First-principles data

| formula | system | method | remark | Δ(migration barrier) vs r2SCAN, 10 Å from the lowest-energy site [eV] |
|---|---|---|---|---|
| additional Cu atom in BPSG containing three B and two P atoms for every 14 Si atoms | charge state +1, averaged over cells | RPA on r2SCAN's orbitals | not checked against measurements; the glass is a bond-switching model; a lower path may be missing; from 1 of 2 cells | -0.11 |
| interstitially incorporated Al in amorphous HfSiO₄ | charge state +1, averaged over cells | RPA on r2SCAN's orbitals | not checked against measurements; a learned potential made the glass; from 1 of 3 cells | 0.14 |
| interstitial K in amorphous SiOCN containing 11% H | charge state +1, averaged over cells | RPA on r2SCAN's orbitals | not checked against measurements; the glass is a bond-switching model; from 1 of 3 cells | 0.04 |
| an extra Cu atom in silicon-rich hydrogenated amorphous silicon nitride (SiN:H) with 13% H | charge +1, mean over cells | RPA on r2SCAN's orbitals | not checked against measurements; the glass is a bond-switching model; from 1 of 2 cells | 0.53 |
| interstitially incorporated K in amorphous Ta₂O₅ | charge state +1, averaged over cells | RPA on r2SCAN's orbitals | not checked against measurements; a learned potential made the glass; a lower path may be missing; from 1 of 3 cells | 0.03 |
| interstitially incorporated Cu in amorphous SiO₂ | charge state +1, averaged over cells | RPA on r2SCAN's orbitals | not checked against measurements; a learned potential made the glass; from 1 of 4 cells | -0.09 |
| an extra Cu atom in amorphous La2O3 | charge +1, mean over cells | RPA on r2SCAN's orbitals | not checked against measurements; a learned potential made the glass; a lower path may be missing; from 1 of 3 cells | 0.11 |
| an extra Al atom in hydrogenated amorphous silicon nitride (SiN:H) with 20% H | charge +1, mean over cells | RPA on r2SCAN's orbitals | not checked against measurements; the glass is a bond-switching model; may be too low, as a lower state was found; a lower path may be missing; the guest binds to a flaw of the glass in some cells; from 1 of 4 cells | 0.03 |
| K interstitial in carbon-doped oxide (SiCOH) with CH3:Si = 2:3 | charge state +1, averaged over cells | RPA on r2SCAN's orbitals | not checked against measurements; the glass is a bond-switching model; from 1 of 4 cells | 0.00 |
| interstitial Al in amorphous SiOCN containing 11% H | charge state +1, averaged over cells | RPA on r2SCAN's orbitals | not checked against measurements; the glass is a bond-switching model; from 1 of 3 cells | 0.12 |
| interstitial Al in fluorinated silica glass (SiOF) containing 7% F | charge state +1, averaged over cells | RPA on r2SCAN's orbitals | not checked against measurements; the glass is a bond-switching model; from 1 of 3 cells | 0.08 |
| an extra Cu atom in hydrogenated amorphous silicon nitride (SiN:H) with 20% H | charge +1, mean over cells | RPA on r2SCAN's orbitals | not checked against measurements; the glass is a bond-switching model; the guest binds to a flaw of the glass in some cells; from 1 of 4 cells | 0.05 |